When the reaction Mo(cht)(CO)3 → C10H7MoO3* + H* (by C-H scission; Mo(cht)(CO)3 = tricarbonyl(cycloheptatriene)molybdenum) on pristine Ru(0001) (surface cell area 1.01 nm², p = 10 Pa) is calculated with transition-state theory on r2SCAN+rVV10 (remark: this method missed its lab check on sticking probabilities; other bonds change too), the base-10 logarithm of the reverse rate coefficient in s⁻¹ at 250 °C is 5.4.
When the reaction HfCl4 → HfCl3* + Cl* at a full inhibitor layer of pyridine (bound by pyridine → C5H4N* + ½ H2; 4.6 per nm²) on pristine Mo(110) (surface cell area 1.54 nm², p = 10 Pa) is calculated with transition-state theory on rev-vdW-DF2//r2SCAN+rVV10 (remark: not checked against measurements; other bonds change too; with estimated vibrations), the base-10 logarithm of the reverse rate coefficient in s⁻¹ at 250 °C is 0.8.
We ran transition-state theory on ωB97M-V//r2SCAN+rVV10 on the reaction O-H* + AlMe3 → O-AlMe2* + CH4 (AlMe3 = trimethylaluminium) on a-Al₂O₃ with a surface OH coverage of 7.2 per nm² (surface cell area 1.11 nm², p = 10 Pa) (remark: r2SCAN+rVV10 missed its lab check on sticking probabilities; a lower path may exist; one patch of a glass that a learned potential made; the slab has a lower form) and found that its base-10 logarithm of the reverse rate coefficient in s⁻¹ at 250 °C is -9.0 and its base-10 logarithm of the reactive sticking coefficient, 250 °C is 0.0.
When the reaction RuO4 → RuO3* + O* at a full inhibitor layer of pyrrole (bound by pyrrole → C4H4N* + ½ H2; 4.0 per nm²), less one molecule per cell, on pristine Cu(111) (surface cell area 1.48 nm², p = 10 Pa) is calculated with transition-state theory on r2SCAN+rVV10 (remark: not checked against measurements; a structure isn't fully relaxed; with estimated vibrations), the base-10 logarithm of the reverse rate coefficient in s⁻¹ at 250 °C is 8.9.